Computed values

Crystal  Space group  Case  Method  Remark  Result  experiment
CsCrSe2  R-3m  -  OFR2  -  electron effective mass 0.42 m0  -
cubic calcium titanate  -  -  LDA+U  -  computed min. direct gap 2.610 eV  CaTiO3 (orthorhombic perovskite, Pnma): smallest direct gap 3.5 eV (Gamma-Gamma, approximate)
MnIr4Ge6  I-42m  -  DFT-PBEsol  not the ground state  formation energy per atom -0.21 eV per atom  -
Hg3STe2  C2  C2 site ordering, fraction of unlike pairs = 48%  DFT-HSE06  -  computed band-gap energy 1.83 eV  -
MnTiVS4  Cm  -  DFT-HSE06  -  magnetic moment 0.43 μ_B/atom  -
Na3BrI2  Cm  ordered variant in P1  DFT-HSE06  -  computed band-gap energy 4.67 eV  -
ZnNi3S4  P-43m  -  SOGGA  -  atomic volume 15.4 Å3/atom  -
Ti6Co5Ir  Immm  +1% axial strain in the [010] direction  DFT-r2SCAN  -  atomic volume 13.7 Å3/atom  -